Simulation summary

1. reaction HfH(cyclo[CCHCHCHCH])(Cp)* → HfH(cyclo[CCHCHCHCH])* + (Cp)* on Hf/N-terminated HfN(100): RPBE//rev-vdW-DF2 (remark: this method puts whole depositions too far uphill) reaction energy with each species adsorbed separately 0.55 eV
2. bare Ge0.875Sn0.125(001)-2×1 surface, epitaxially strained to germanium (−1.9%), reaction SiH3CH3(g) → SiH2CH3* + H* (dissociative adsorption) at the two atoms of one dimer (bare Ge and bare Ge), 2.56 nm² cell: transition-state theory on HSE06-D3(BJ)//r2SCAN+rVV10 (remark: r2SCAN+rVV10 missed its lab check on barriers; a lower path may exist; one random arrangement of the alloy) lg(r/s⁻¹) per free surface site, gas → TS, 1 Torr, 300 °C 0.0, lg(r/s⁻¹) per free surface site, gas → TS, 1 Torr, 400 °C 0.3, lg(r/s⁻¹) per free surface site, gas → TS, 1 Torr, 500 °C 0.6, base-10 logarithm of the rate constant (s⁻¹) at 300 °C, with the adsorbed state as the initial state 5.4, base-10 logarithm of the rate constant (s⁻¹) at 400 °C, with the adsorbed state as the initial state 6.4, base-10 logarithm of the rate constant (s⁻¹) at 500 °C, with the adsorbed state as the initial state 7.2
3. gas-phase dissociative ionization e⁻ + NbF5(SMe2) → NbF4(SMe2) + F⁺ + 2 e⁻: B2GP-PLYP-D3(BJ)//ωB97X-D3(BJ) (remark: not checked against measurements) Eth (thermochemical, 0 K) 22.75 eV
4. a-InZnO (In:Zn = 1:5), Zn atom (bonded to 4 O; 3.50 Å from the defect) at an O vacancy (charge +2; the missing O was bonded to 2 In and 2 Zn; nearest metals In at 2.2 Å, Zn at 2.2 Å, In at 2.4 Å, Zn at 2.5 Å and Zn at 3.2 Å): LAK on r2SCAN geometries (remark: such values missed their lab check; a learned potential made the glass; the structure isn't a minimum in HSE06) ⁶⁷Zn quadrupolar coupling constant C_Q 33.9 MHz
5. cassiterite (tin(IV) oxide), helium interstitial migration, path: the lowest for long-range travel along one line, charge 0: hybrid DFT (HSE06) (remark: not checked against measurements) lowest eigenvalue of the saddle-point elastic dipole tensor relative to the orientation-averaged ground state (positive for lattice expansion) 0.3 eV, middle eigenvalue of ΔP = P_saddle − ⟨P_ground state⟩, with ⟨ ⟩ the average over orientations (positive for lattice expansion) 0.8 eV, maximum eigenvalue of the elastic dipole difference P_saddle − ⟨Pgs⟩, with ⟨ ⟩ the average over orientations (positive = expansive) 0.8 eV
6. periodic bulk crystal of HfF4 (C2/c), etch reaction HfF4(s) + en(g) → HfF4(en)(g) (en = ethylenediamine): r2SCAN+rVV10 total reaction energy per atom removed 0.70 eV
7. fluorinated anatase TiO2(001) with 4.7 terminal F per nm², after adsorption of 6.2 HF per nm², removal of one surface atom as TiF4(g), 1.28 nm² cell: rev-vdW-DF2//r2SCAN+rVV10 (remark: not checked against measurements; a rebuilt layer, which a real surface needn't reach; an upper bound) lowest removal energy found among the sites, with any ligands supplied by the surface 2.11 eV
8. alpha-aluminum(III) oxide (R-3c), pair made of a silicon dopant on an aluminum site and a germanium dopant on an aluminum site, charge +1, spin 1/2, about C1 symmetry, nucleus: O with 3 Al at 1.84 to 1.94 Å and 1 Ge at 2.14 Å, 2.14 Å from the atom with the most spin: DD-PBE0 on HSE06 geometries (remark: this charge is never the stable one) ¹⁷O isotropic hyperfine coupling constant -72.5 MHz, anisotropic ¹⁷O hyperfine coupling constant b (A∥ = a + 2b) -12.9 MHz, oxygen-17 quadrupole coupling constant (QCC) 2.50 MHz, spin density integrated over the atom's Voronoi cell 0.078 electrons
9. HfZrO4 (Pc), W on Hf's site next to a vacancy of Zr, polar orthorhombic phase, Hf and Zr in alternate (001) planes, charge -3, spin 1/2, about C1 symmetry, nucleus: O with 1 W at 1.94 Å, 1 Zr at 2.21 Å and 1 Hf at 2.24 Å, 1.94 Å from the atom with the most spin: hybrid DFT (HSE06) ¹⁷O isotropic hyperfine coupling constant 0.17 MHz, anisotropic ¹⁷O hyperfine coupling constant b (A∥ = a + 2b) -9.04 MHz, oxygen-17 quadrupole coupling constant (QCC) 3.17 MHz, asymmetry parameter η 0.71, spin density integrated over the atom's Voronoi cell 0.063 electrons, PAW-sphere p spin population of the atom 0.027 electrons
10. clean (110) facet of RuO2, ordered monolayer of the amine C8H19N (R-NH2 → RNH2*, R = octyl), 5.1 molecules per nm², 2 per cell: optB88-vdW on rev-vdW-DF2 geometries (remark: this kind of calculation missed its lab check; r2SCAN+rVV10's magnetism here may be an artefact; such changes were mostly too negative; noisy by about 0.05 eV; without spin, though the layer may be magnetic) overlayer-induced change in work function ΔW -2.81 eV
11. H interstitial in amorphous In-Si-O (In:Si = 14:1), 152-atom sample no. 3: hybrid DFT (HSE06) (remark: a learned potential made the glass; not checked against measurements; the RPA puts such levels lower in energy) E_CBM − ε(+1/-1) for the lowest-energy site at each q (hydride only at q = -1) -1.11 eV
12. Mo3Si (Pm-3n), Ag migration by the vacancy mechanism, on Mo's site, paired with a vacancy of Mo: optB86b-vdW on r2SCAN geometries (remark: the same calculation in r2SCAN missed its lab check; an upper bound) Ea for diffusion at constant cv 1.75 eV
13. Ge-Si bond oxidation by H2O2 + NH3 in water (SiGe, cluster model GeH(SiH3)(OH)-SiH3), 3 further explicit waters, etchant at 1 mol/L, its parts already together, multistep oxidation: ωB97M-V/C-PCM//B3LYP-D4 (remark: this method missed its lab check) ΔG(separated reactants → reactant complex) at 25 °C 25.5 kJ mol⁻¹, activation free energy ΔG‡ from the isolated reactants to TS1 at 25 °C (H transfer with formation of the Si-O bond) 57.9 kJ mol⁻¹, free energy ΔG_int at 25 °C of the reaction intermediate prior to bond scission relative to the free reactants 39.5 kJ mol⁻¹, Gibbs energy of the second transition state relative to the separated reactants (Ge-O forms, Ge-Si breaks, O-O breaks and 2 H transfers, 25 °C) 62.7 kJ/mol, ΔGPC relative to isolated reactants (T = 25 °C) -418.0 kJ mol⁻¹
14. 2H-MoS2 (P63/mmc) with N on 2.08% of the S sites (7.7×10²⁰ cm⁻³), bulk layered crystal, periodic array of neutral dopants, at the undoped r2SCAN+rVV10 lattice, no spin-orbit coupling: LAK on r2SCAN+rVV10 geometries (remark: the same calculation in HSE06 missed its lab check) optical mass for E ∥ c in the rigid-band model of the undoped crystal at matched hole density 1.05 mₑ, m_opt,⊥c of the pristine host under rigid-band hole doping to the same carrier concentration 0.781 mₑ
15. encounter complex in the gas-phase protolytic reaction of WO2(NH2)Cl with NH3 yielding WO2(NH2)2 and HCl, singlet: ωB97M-V//ωB97X-D3(BJ) (remark: not checked against measurements) relative enthalpy at 298 K (vs. separated reactants) -65.7 kJ mol⁻¹
16. Ga2O3 (amorphous), O atom (neighbours Ga at 1.89 Å (which has 3 O), Ga at 1.91 Å (4 O), Ga at 1.92 Å (4 O); 3.58 Å from the defect) at an O vacancy holding one H (charge 0; as H on metal; the missing O was bonded to 4 Ga; nearest metals Ga at 1.7 Å, Ga at 2.2 Å, Ga at 2.2 Å, Ga at 2.3 Å and Ga at 3.4 Å): DFT (r2SCAN) (remark: not checked against measurements; a learned potential made the glass; this form is never the stable one in HSE06) isotropic hyperfine interaction constant of the ¹⁷O nucleus -95.0 MHz, ¹⁷O HFC tensor principal value of least magnitude -83.0 MHz, ¹⁷O hyperfine principal value (intermediate in magnitude) -83.0 MHz, principal ¹⁷O hyperfine coupling constant of largest magnitude -118 MHz
17. β-Si3N4 (10-10) surface without adsorbates, C atom (bonded to O, and to 2 N of the surface) of intact adsorbed CO, coverage 0.76 per nm²: HSE06 ΔSCF on r2SCAN+rVV10 geometries (remark: not checked against measurements; a bond of the surface opens; less sure, as electrons probably drifted into a level that the hole pulls down) ΔBE(C 1s) vs. C bonded to O in CO(g) -2.34 eV
18. amorphous In-Ga-Zn oxide (In:Ga:Zn = 3:1:1), O atom (neighbours Ga at 1.86 Å (which has 4 O), In at 2.14 Å (6 O), Zn at 2.15 Å (5 O), In at 2.17 Å (6 O)), defect-free, quenched sample 8, 1 eV broadening, energy scale calibrated to ZnO's measured peak: r2SCAN with a full core hole (remark: such values missed their lab check; a learned potential made the glass) onset energy of the oxygen K-edge NEXAFS spectrum at the 0.25 Mb level 532.56 eV, spectral centroid Ec of the oxygen K-edge absorption in the range 528 to 548 eV 538.33 eV, location of the 1st of 2 maxima in the O K-edge absorption cross-section 534.6 eV, energy of the 2nd of 2 maxima in the oxygen K-edge X-ray absorption spectrum 538.1 eV
19. layered hexagonal (held flat) ZnO with Si on 4.17% of the cation sites and compensating vacancies on 4.17% of the cation sites, stress-free, one quasi-random Zn44Si2O48 cell: HSE06 on r2SCAN+rVV10 geometries (remark: not checked against measurements) total energy difference with respect to the wurtzite phase 119.5 meV per formula unit
20. 2H-MoTe2 (P63/mmc) with Br on 1.56% of the Te sites (4.1×10²⁰ cm⁻³), bulk layered crystal, periodic array of neutral dopants, at the undoped r2SCAN+rVV10 lattice, site symmetry 3m: r2SCAN on r2SCAN+rVV10 geometries (remark: the same calculation in HSE06 missed its lab check; another form is close in energy, and other methods may prefer it) relative shift in the optical (conductivity) effective mass caused by the spin–orbit interaction (undoped host, rigid-band model, matched electron concentration) 2 %
21. 4H-carborundum, pair made of a titanium dopant on a silicon site and a chlorine dopant on a carbon site, 4H polytype, charge +1, spin 1, on the quasi-cubic site of C and the quasi-cubic site of Si, about Cs symmetry, nucleus: C with 4 Si at 1.86 to 1.89 Å, 6.72 Å from the atom with the most spin, mean of 2 alike: PBEsol on HSE06 geometries (remark: the ground state is unsure) ¹³C Fermi contact term a 19.0 MHz, ¹³C anisotropic hyperfine parameter b (A∥ = a + 2b) 0.54 MHz, spin density integrated over the atom's Voronoi cell 0.016 electrons
22. HfSi2 (hafnium disilicide) (Cmcm), C49 structure, axes c < a < b, in shear on (010) along [001], other stresses relaxed: DFT (r2SCAN) d_min(Hf–Si) at peak stress (neighbor pairs of the unstrained lattice) 2.61 Å, d_max(Hf–Si) at peak stress over pairs that are neighbors at zero strain 3.19 Å, min. Si-Si distance at max. stress (neighbors defined at zero strain) 2.27 Å, max. Si-Si interatomic distance at max. stress (zero-strain neighbor list) 2.61 Å
23. clean gold (111) surface, ordered monolayer of the amine C4H11N (R-NH2 → RNH2*, R = butyl), 5.49 molecules per nm², 2 per cell: rev-vdW-DF2 (remark: without the herringbone reconstruction; not every molecule is bonded to the surface) no. of gauche bonds in tails 0 per cell, average number of bonds anchoring the adsorbate to the surface 0.5 per molecule, molecule–substrate bond length d(N–Au) 2.38 Å
24. diamond cubic elemental silicon, pair made of a fluorine interstitial defect and a platinum substitutional, net spin 0 μB at charge +1 and 1 μB at charge 0, in a metastable form at charge 0: HISS (remark: it has rearranged away from the named sites; this method missed its lab check) (+/0) thermodynamic transition level above the valence band edge 1.04 eV, donor ionization energy (+/0) 0.38 eV
25. amorphous InGaZnO4 cooled from the melt at 3 K/ps, nearest metal to an H on metal at an O vacancy holding two H (charge 0): LAK on r2SCAN geometries (remark: such values missed their lab check, which had only other elements; a learned potential made the glass; some sites include a lasting rearrangement of the glass) mean magnitude of the ¹¹⁵In quadrupolar coupling constant C_Q over 7 sites where that atom is In 306 MHz, lowest absolute value of C_Q(¹¹⁵In) across 7 sites occupied by indium 154 MHz, maximum magnitude of the ¹¹⁵In quadrupolar coupling constant C_Q over 7 In sites 397 MHz, ¹¹⁵In NQCC (C_Q) magnitude scatter (1σ, N = 7 In sites) 90 MHz
26. bixbyite yttrium sesquioxide, pair made of an oxygen vacancy and a germanium dopant on an yttrium site, charge +3, on the Y site with 6 O at 2.25 to 2.33 Å, atom: O with 1 Ge at 1.81 Å and 3 Y at 2.37 to 2.72 Å, 1.8 Å from the defect: PBEsol ΔSCF on r2SCAN geometries (remark: such values missed their lab check) O 1s core-level binding energy shift from the defect-free crystal 1.74 eV
27. intermediate of the gas-phase ligand exchange ScCp2Cl + AlCl3 → ScCpCl2 + AlCpCl2, singlet, with both the old and the new bonds: ωB97M-V//ωB97X-D3(BJ) (remark: not checked against measurements) relative enthalpy at 298 K (vs. separated reactants) -77.5 kJ mol⁻¹
28. amorphous SiO2 surface with F at an areal density of 4.1 atoms/nm², intact adsorbed Mo(NtBu)2(NMe2)2, coverage 0.69 per nm²: r2SCAN on r2SCAN+rVV10 geometries (remark: one small patch, and a learned potential made the glass; the surface is metastable, as it has a lower form) adsorbate-induced VL shift vs. the surface before adsorption -1.29 eV
29. CHF3 adsorbate on a clean GaN(10-10) substrate, coverage 1.01 per nm², intact: ωB97M-V//r2SCAN+rVV10 (remark: not checked against measurements) adsorption energy E_ads (negative = exothermic) -0.62 eV
30. SiO2/Si0.5Ge0.5(001) interface with the Si0.5Ge0.5 strained to Si, Si dangling bond (backed by two Si and one Ge, a centre of the Pb family) near the interface, 0.9 Å into the Si0.5Ge0.5 from interface 1, total charge 0, reaction: Si-H + H2O → Si-OH + H2: r2SCAN+rVV10 + transition-state theory with a kT/h prefactor (remark: one path at one site in one model; not checked against measurements) zero-point-corrected log10 of the reverse reaction rate in s⁻¹ at 125 °C -10.0, zero-point-corrected log10 of the reverse reaction rate in s⁻¹ at 400 °C -0.4
31. interstitial Cu at the Σ13 (510)[001] symmetric tilt grain boundary in rock-salt TiN, one solute atom per 0.91 nm²: RPBE (remark: not checked against measurements) Rice-Wang ΔW_sep per solute, most favorable free-surface site on either side of the fracture (< 0 embrittling) 0.40 eV
32. amorphous mixed oxide of indium, gallium and zinc in the atomic proportions 1:3:6, O atom (of a hydroxyl; neighbours Zn at 1.94 Å (which has 5 O), In at 2.19 Å (4 O), Ga at 2.32 Å (5 O); H at 0.988 Å; 0.99 Å from the defect) at interstitial H (charge -1; as a hydroxyl; nearest metals Zn at 2.4 Å, Zn at 2.4 Å, Ga at 2.6 Å, In at 2.7 Å and Ga at 3.0 Å): LAK on r2SCAN geometries (remark: such values missed their lab check; a learned potential made the glass; metals trap two of the electrons, and in HSE06 such forms are almost never as stable as charge +1; includes a lasting rearrangement of the glass) ¹⁷O quadrupole coupling C_Q (eQV_zz/h) -5.27 MHz, electric field gradient asymmetry parameter 0.12